First-principles data

Task: estimate the r2SCAN+rVV10 result for bis(ethylcyclopentadienyl)ruthenium adsorbed on a full inhibitor layer of imidazole (bound by imidazole → C3H3N2* + ½ H2; 6.1 per nm²), less one molecule per cell, on bare Cu(111) surface (1.48 nm² cell).
Answer: closest approach of the molecule's H to any inhibitor C atom 2.60 Å, Δz of the precursor's Ru from the undisturbed layer's top heavy atom, positive above it 2.7 Å and net Bader charge of the adsorbed molecule -0.01 e

Q: What does r2SCAN+rVV10 give for bis(ethylcyclopentadienyl)ruthenium adsorbed on a full inhibitor layer of (dimethylamino)trimethylsilane (bound by SiMe3(NMe2) + H* → SiC3H9* + C2H7N; 3.1 per nm²) on OH-terminated monoclinic HfO2(-111) (2.3 terminal and 2.3 bridging OH nm⁻²) (1.31 nm² cell) (remark: crowded by its periodic images)?
A: The closest approach of the molecule's H to any inhibitor C atom is 2.60 Å, the Δz of the precursor's Ru from the undisturbed layer's top heavy atom, positive above it is 2.5 Å and the net Bader charge of the adsorbed molecule is 0.01 e.

Q: What does r2SCAN+rVV10 give for tricarbonyl(1,3-cyclohexadiene)ruthenium adsorbed on a full inhibitor layer of aniline (bound by aniline → C6H6N* + ½ H2; 4.5 per nm²), less one molecule per cell, on bare TiN(100) surface (1.78 nm² cell)?
A: The closest approach of the molecule's H to any inhibitor C atom is 2.58 Å, the Δz of the precursor's Ru from the undisturbed layer's top heavy atom, positive above it is 2.2 Å and the net Bader charge of the adsorbed molecule is -0.03 e.